DFT results

a-SiO2 surface with an areal OH density of 4.1 × 10¹⁴ cm⁻², reaction O-H* + SiMe2Cl2 → O-SiMe2Cl* + HCl (first ligand exchange), 1.45 nm² supercell by rev-vdW-DF2//r2SCAN+rVV10 (remark: r2SCAN+rVV10 missed its lab check on barriers; one patch of a glass that a learned potential made) → activation energy from the adsorbed state 1.28 eV, energy of the transition state with respect to the infinitely separated reactants 0.49 eV, reverse barrier from the adsorbed products 1.10 eV, overall activation energy (maximum energy increase from any state to any later state, including desorption) 1.28 eV
hydrogen-terminated germanium (111) with one Ge-H bond per top-layer atom, etch step (*Ge)Ge(OH)3 + HF(g) → *GeH + GeF(OH)3(g) (HF breaking the last Ge-Ge back bond; once the site has reacted with 2 H2O), 1.25 nm² surface cell by rev-vdW-DF2//r2SCAN+rVV10 (remark: r2SCAN+rVV10 missed its lab check on barriers) → activation energy from the adsorbed state 1.83 eV, ETS (relative to separated reactants) 1.31 eV